| compound | space group | system | functional | remark | result |
|---|---|---|---|---|---|
| Zn5Au2Ir | I4/mmm | (100) face, 10.0 Å thin film | SOGGA | doubtful: the cells may differ in a second way, such as a distortion that only some of them made, so their differences needn't come from the stated change | work function Φ 4.60 eV |
| Fe2PtNi | I4/mmm | (100) surface, 3.6 Å film | r2SCAN+rVV10 | doubtful: it includes the strain energy of another functional's geometry | surface energy γ 2.64 J/m2 |
| Mo6CaTe6 | P-6 | V_Te^{0} center (site 1 of 2), vs. pure elements, 26 atoms/cell | DFT (LDA) | doubtful: it includes the strain energy of another functional's geometry | ΔEf 2.65 eV |
| HfZr2S6 | R-3 | Sn substituting for Hf, 1 in 4 | HSE06+D3(BJ) | doubtful: it includes the strain energy of another functional's geometry | energy of substitution 4.40 eV |
| Ge2SiC | R3m | Si_C^{0} center, periodic cell with 28 atoms | DFT-r2SCAN | - | electronic density of states near the Fermi level (within about 0.4 eV) 0.087 states/eV per atom |
| Pd2Ca2Si | Fdd2 | - | HSE12s | - | electronic density of states near the Fermi level (within about 0.4 eV) 0.279 states/eV per atom |
| hafnium diboride (HfB2) | - | (10-11) slab, ~15 Å thick, outermost Hf replaced by Ti | DFT-r2SCAN | - | work function Φ 4.68 eV |
| Al2GaN2As | P3m1 | Cd_Al center (site 3 of 4), 1 of 16 replaced | DFT-PBEsol | - | electronic density of states near the Fermi level (within about 0.4 eV) 0.097 states/eV per atom |
| Bi2In2Ba3Sb2 | Cm | - | AM05 | doubtful: it includes the strain energy of another functional's geometry | ΔH_mix relative to Ba3In2Bi4 (C2/m) and Ba3In2Sb4 (C2/m) 2.795 meV/atom |
| W6NbTa | Cmmm | V_W^{0} center (site 1 of 3), vs. pure elements, 32 atoms/cell | DFT-HSE06 | doubtful: it includes the strain energy of another functional's geometry | ΔEf 4.19 eV |
| PdBr3 | C2/m | sheet, 1 layer | r2SCAN+D3(BJ)-ATM | - | calculated band-gap energy 0.00 eV |
| Hf3N | R-3c | (11-20) face, 11.0 Å thin film | MVS | - | calculated band-gap energy 0.00 eV |
| Ga3PAs2 | C2 | (100) face, 11.8 Å thin film | DFT (LDA) | - | calculated band-gap energy 0.88 eV |
| Heusler TiCo2Al | Fm-3m | Ni substituting for Co, 1 in 16 | PET-OMat-S (machine-learned potential) | - | energy of substitution 0.08 eV |
| Ni3BaP2 | C2/m | (100) face, 19.8 Å thin film | MS-B86bl | - | electronic density of states near the Fermi level (within about 0.2 eV) 0.703 states/eV per atom |
| MnCo5Ga4 | P4/mmm | (110) surface, 6.0 Å film | DFT-PBEsol | - | electronic density of states near the Fermi level (within about 0.2 eV) 1.104 states/eV per atom; near-EF spin polarization 15.26 %; largest atomic spin magnetic moment 3.163 μ_B |